DFT results

- Si-O bond-breaking step for hydridosilsesquioxane (cluster model SiH₂(OH)-OSiH₃) reacting with the HF/H₃O⁺ pair in water, 1 M pre-complexed etchant, +3 explicit H2O, associative route: r²SCAN-D4/SMD//B3LYP-D4 (remark: this method missed its lab check; in ωB97M-V/SMD it lies below a neighboring minimum, so is no barrier from that side) Gibbs energy of the second transition state relative to the separated reactants (H transfer, 25 °C) 37.4 kJ/mol, Gibbs energy of the third transition state relative to the separated reactants (H transfer, 25 °C) 40.7 kJ/mol, Gibbs energy of the fourth transition state relative to the separated reactants (Si-O breaks, 25 °C) 32.0 kJ/mol
- aqueous oxidation of the Si-H bond of Si(OSiH3)3-H (a cluster model of silicon's native oxide) by HO2⁻, multistep oxidation in 1 M etchant with 3 extra explicit solvent waters: ωB97M-V/C-PCM//B3LYP-D4 (remark: this method missed its lab check; probably too high, as this functional overestimates saddles with a long O-O bond) Gibbs energy of the second transition state relative to the separated reactants (H-O forms, Si-H breaks, O-O breaks and H transfer, 25 °C) 62.4 kJ/mol